Simulation summary

Crystal	Space group	Method	Remark	Result
LaPdO₄	P1̄	PET-OMat-S (machine-learned potential)	-	volume 14.3 Å³ per atom
Hf₄C₂AsS	P6̄m2	PBEsol	-	computed band gap 0.00 eV
TaMoWReSe₈	Pmm2	HSEsol+SOC	-	density of states within about 0.4 eV of the Fermi level 0.273 states/eV per atom
Al₅N₃As₂	I4/mmm	PBEsol	doubtful	refractive index at 589 nm 3.400; extinction coefficient at 193 nm 1.889